A C self-interstitial (C_i) in diamond (C) (charge -2, Cs symmetry, local vibrational mode: the 2nd highest of 3 found about its light atoms) was studied in DFT (r2SCAN) (remark: the structure may be metastable in r2SCAN), where its change in harmonic wavenumber when the defect's carbon-12 atom is replaced by carbon-13 equals -9.8 cm^-1 and its ¹²C→¹³C isotope shift of the harmonic frequency for one C atom 1.33 Å from the defect's C equals -33.4 cm^-1.
Within DFT (r2SCAN), C at the O position adjacent to Y at the Zr position (CO–YZr) in ordered Hf0.5Zr0.5O2 (No. 7) (polar orthorhombic phase, Hf and Zr in alternate (001) planes, charge +2, at a 4-fold site of O, C1 symmetry, local vibrational mode: the highest of 2) (remark: its lab check passed, but had no case like this) is found to have a change in harmonic wavenumber when the defect's carbon-12 atom is replaced by carbon-13 of -24.5 cm^-1.
Within DFT (r2SCAN), a C substitutional adjacent to a S substitutional (CGe–SGe) in Ge (at the measured lattice, charge +1, C3v symmetry, local vibrational mode: the 2nd highest of 2) is found to have a change in harmonic wavenumber when the defect's carbon-12 atom is replaced by carbon-13 of -10.3 cm^-1.
Si at the Hf position adjacent to a Hf vacancy (SiHf–VHf) in monoclinic HfO2 (No. 14) (charge -3, C1 symmetry, local vibrational mode: the 3rd highest of 3, mainly a stretch of O-Si) was studied in DFT (r2SCAN) (remark: its lab check passed, but had no case like this; may lie within the host's longitudinal optical band), where its change in harmonic wavenumber when the defect's silicon-28 atom is replaced by silicon-30 equals -6.0 cm^-1 and its ¹⁶O → ¹⁸O isotope shift of the harmonic frequency for an O atom 1.66 Å from the defect Si atom equals -28.7 cm^-1.
Within DFT (r2SCAN), N at the O position adjacent to an Y vacancy (NO–VY) in cubic Y2O3 (No. 206) (charge 0, C1 symmetry, local vibrational mode: the only one, mainly a stretch of O-N) (remark: its lab check passed, but had no case like this) is found to have a ν_harm(¹⁵N) − ν_harm(¹⁴N) for isotopic substitution of the defect N of -26.3 cm^-1 and a ¹⁶O → ¹⁸O isotope shift of the harmonic frequency for an O atom 1.26 Å from the defect N atom of -36.5 cm^-1.
Within DFT (r2SCAN), Cu at the Zn position adjacent to N at the O position (CuZn–NO) in ZnO (charge -1, C3v symmetry, local vibrational mode: the 2nd highest of 2, degenerate) (remark: its lab check passed, but had no case like this; may lie within the host's longitudinal optical band) is found to have a ν_harm(¹⁵N) − ν_harm(¹⁴N) for isotopic substitution of the defect N of -16.4 cm^-1.
N at the O position adjacent to Sc at the Zr position (NO–ScZr) in monoclinic ZrO2 (No. 14) (charge +4, at a 3-fold site of O, C1 symmetry, local vibrational mode: the highest of 2) was studied in DFT (r2SCAN) (remark: its lab check passed, but had no case like this; the structure may be metastable in r2SCAN), where its ν_harm(¹⁵N) − ν_harm(¹⁴N) for isotopic substitution of the defect N equals -22.5 cm^-1.
Be at the In position adjacent to Mg at the In position (BeIn–MgIn) in InP (charge 0, Cs symmetry, local vibrational mode: the 11th highest of 11 found about its light atoms, in a phonon gap) was studied in DFT (r2SCAN) (remark: its lab check passed, but had no case like this; the defect has a further local mode, which wasn't calculated; further local modes may be missing), where its harmonic isotopic frequency shift on replacing ²⁴Mg with ²⁶Mg at the defect's Mg site equals -1.8 cm^-1.